DFT results

HSE12s gives Bi$_{\mathrm{Sn}}$ (site 1 of 2) in SnGe$_{4}$ (Cm) (1 in 6) a density of states within about 0.4 eV of the Fermi energy of 0.161 states/eV per atom.
PET-MAD-S 1.6 (machine-learned potential) gives In$_{6}$AuCuPt$_{4}$La$_{6}$ (P$\bar{6}$2m) a G$_{VRH}$ of 37.62 GPa, a Hill Young's modulus E$_{H}$ of 97.07 GPa, an elastic stiffness c11 of 119.5 GPa, an elastic stiffness c12 of 42.40 GPa, an elastic stiffness c13 of 62.98 GPa and an elastic stiffness c33 of 120.4 GPa.
r²SCAN predicts that neutral La$_{\mathrm{i}}$ in La$_{3}$Mg$_{4}$ (I4/mmm) (35-atom cell, La-rich) has an E$_{form}$ of 1.21 eV.
r²SCAN gives the (0001) surface of Pt2AuTe3 (P-3m1) (5.1 Å film) a surface energy of 0.25 J m-2.
HSE06 predicts that neutral Mg$_{\mathrm{Pb}}$ (site 2 of 2) in SnPb$_{2}$MgTe$_{4}$ (P2/m) (32-atom cell, from the pure elements) (remark: doubtful: it includes the strain energy of another functional's geometry) has an E$_{form}$ of -0.64 eV.
HSE06 predicts that the (100) surface of LaInOSe2 (P4/nmm) (8.2 Å film) has an avg. NN distance r$_{NN}$ of 2.428 Å, a film thickness measured between the outermost atomic centers of 7.543 Å and a shortest interatomic distance of 2.215 Å.
HSE06 gives the (11$\bar{2}$0) surface of PbHf$_{2}$C MAX phase (6.7 Å film) (remark: doubtful: it includes the strain energy of another functional's geometry) a surface energy of 2.04 J m-2.
SG4 predicts that the (010) surface of Bi$_{2}$Co$_{2}$TaSc (Pmn2$_{1}$) (8.6 Å film) has an E$_{vac}$ − E$_{VBM}$ of 4.08 eV.
HSE06 predicts that Mg$_{\mathrm{Bi}}$ in Bi$_{2}$LuO$_{4}$At (P4/mmm) (1 in 8) has a theoretical largest spacing between adjacent energy levels near the Fermi level of 1.536 eV and a theoretical gap between the highest occupied and lowest unoccupied levels of 0.000 eV.
r2SCAN+D3(BJ) gives the (100) surface of SnAg$_{2}$BeS$_{4}$ (I$\bar{4}$) (14.1 Å film) (remark: doubtful: it includes the strain energy of another functional's geometry) a surface energy of 0.95 J m-2.
PBEsol gives Mn substituting for Ge in Cu2GeSe3 (Cm) (1 in 5) a lattice parameter along the a axis of 6.771 Å, a b lattice parameter of 11.63 Å, a c lattice constant of 3.919 Å, an average bond length at the dopant site (4 nearest neighbors) of 2.412 Å and a change in average atomic volume of -0.824 %.
r2SCAN+D3(BJ) predicts that BiSbSSeTe (Pm) has an E$_{form}$ of -0.32 eV atom⁻¹.
optB88-vdW predicts that V$_{4}$C$_{2}$PS (P$\bar{6}$m2) has a density of states within about 0.4 eV of the Fermi energy of 0.630 states/eV per atom.
r²SCAN gives Pb$_{3}$Y (Pm$\bar{3}$m) a Poisson's ratio (Voigt–Reuss–Hill average) of 0.402.
SOGGA gives In substituting for Cu in L12 PdCu3 (Pm-3m) (1 in 24) (remark: doubtful: it includes the strain energy of another functional's geometry) a substitution energy of -0.69 eV.
HSE06 gives Mn$_{\mathrm{Co}}$ in Pd$_{5}$Co (R32) (1 in 4) (remark: doubtful: it includes the strain energy of another functional's geometry) a substitution energy of -0.92 eV.
optB88-vdW predicts that β-WP$_{2}$ has a density of states within about 0.4 eV of the Fermi energy of 0.188 states/eV per atom.
WC predicts that the (10$\bar{1}$0) surface of Ni$_{4}$Sr$_{2}$GeSi (P$\bar{3}$m1) (3.5 Å film) (remark: doubtful: it includes the strain energy of another functional's geometry) has a surface energy of 1.82 J m-2.
r2SCAN+rVV10 predicts that a neutral N interstitial in MoCo8 (I4/mmm) (27-atom cell, Co-rich) (remark: doubtful: it includes the strain energy of another functional's geometry) has an E$_{form}$ of -0.35 eV.
PBE0 gives B$_{\mathrm{C}}$ in BaCF (C2/m) (1 in 8) a theoretical largest spacing between adjacent energy levels near the Fermi level of 3.147 eV, a theoretical gap between the highest occupied and lowest unoccupied levels of 3.147 eV, a net μ$_{spin}$ per cell of 1 μ_B and a maximum atom-resolved spin moment of 0.183 μ_B.
PET-OMat-S (machine-learned potential) gives CoMn$_{3}$V$_{2}$Si$_{2}$ (R3m) (remark: without LO-TO splitting) an ω$_{max}$(Γ) of 365 cm^-1.
PBEsol+DMFT predicts that Hf substituting for Mo in 2H-MoS2 (P63/mmc) (25% Hf) has a highest long-lived on-site d-electron moment in the paramagnetic (PM) phase of 0.037 μ_B and a maximum instantaneous local moment of a d shell of 1.737 μ_B.
r²SCAN gives a neutral Ga-on-Al antisite (next to 4 Al and 8 Cu) in Cu7GaAl4 (P-1) (24-atom cell, from the pure elements) an E$_{form}$ of 0.32 eV.
vdW-DF3-opt2 gives Pt$_{\mathrm{Pd}}$ (site 2 of 2) in AlPd$_{2}$ (Pnma) (1 in 16) a density of states within about 0.4 eV of the Fermi energy of 0.357 states/eV per atom.